First-principles data

bare TiN(100) versus amorphous SiO2 with 4.1 OH per nm², initial uptake of bis(ethylbenzene)molybdenum after the inhibitor trimethoxy(propyl)silane (100 Pa; a layer with a one-molecule gap in each cell wherever it stays), precursor at 10 Pa by transition-state theory on optB88-vdW//r²SCAN+rVV10 (no better than guessing on published processes) (remark: r2SCAN+rVV10 missed its lab check on sticking probabilities; first steps on ideal surfaces, not a film's selectivity; one patch of a glass that a learned potential made; the limits are for a further step that takes 1 s or no time; the slab has a lower form; this approach missed its lab check on selectivity; uptake on SiO2 is rough; uptake on TiN(100) may be too high) → lower limit of log10 of the uptake rate on TiN(100) over that on SiO2 (150 °C) -6.6, lower limit of log10 of the uptake rate on TiN(100) over that on SiO2 (250 °C) 6.1, lower limit of log10 of the uptake rate on TiN(100) over that on SiO2 (350 °C) 5.1, upper limit of log10 of the uptake rate on TiN(100) over that on SiO2 (150 °C) -3.4, upper limit of log10 of the uptake rate on TiN(100) over that on SiO2 (250 °C) 14.9, upper limit of log10 of the uptake rate on TiN(100) over that on SiO2 (350 °C) 14.8